DFT results

PET-MAD-S 1.6+D3(BJ) (machine-learned potential) gives Ge substituting for As (site 3 of 4) in Ga4Al3As4Sb3 [P1] (1 in 8) a ΔE_sub of 1.1 eV.

PBEsol predicts that the Cu_Cr defect in CaCrNiAs2 [I-4m2] (1 in 5) has a DOS within ~0.4 eV of EF of 0.584 states/eV per atom, a spin polarization near EF of 10.10 %, a total magnetic moment per cell of 5.021 μB and a maximum local spin moment of 1.461 μB.

r²SCAN gives Hf2Sn2PtSe10 [Cm] (remark: doubtful: it includes the strain energy of another functional's geometry) a formation energy from the elements of -0.9 eV per atom.

mBEEF predicts that InGaAlN2P [C2] (remark: doubtful: it includes the strain energy of another functional's geometry) has a formation energy from the elements of -0.4 eV per atom.

r²SCAN predicts that Y3AlSe2(001) [Immm] (12.7 Å film) has a specific surface energy of 1.0 J m-2.

vdW-DF-cx gives the Bi_W defect in NbWTe4 [P-3m1] (1 in 6) a DOS within ~0.4 eV of EF of 0.599 states/eV per atom.

HSE06 gives RbTlLaInO4 [P2/m] an alloy formation enthalpy from the P2/m parent compounds Rb2LaInO4 and Tl2LaInO4 of 1.361 meV/atom.

BEEF-vdW predicts that Co7B3 [P6_3mc] has a DOS within ~0.4 eV of EF of 0.997 states/eV per atom, a spin polarization near EF of -57.40 % and a maximum local spin moment of 1.227 μB.

r²SCAN gives Cu2In2Se3S [C2] a Debye temperature ΘD from the average sound velocity of 245.3 K.

PET-OMat-S+D3(BJ) (machine-learned potential) gives Ba2CaGa2P4 [C2/m] an incompressibility of 49 GPa.

PBEsol predicts that V2HfMoO8(100) [Cmm2] (9.8 Å film) has a DOS within ~0.2 eV of EF of 0.322 states/eV per atom, a spin polarization near EF of 38.07 % and a maximum local spin moment of 1.381 μB.

PBEsol+DMFT gives MoCoP(100) [Pnma] (5.7 Å film) a maximum long-time d-shell magnetic moment in the paramagnetic phase of 0.227 μB, a largest instantaneous d-shell magnetic moment of 1.835 μB and a QP mass enhancement of 1.274.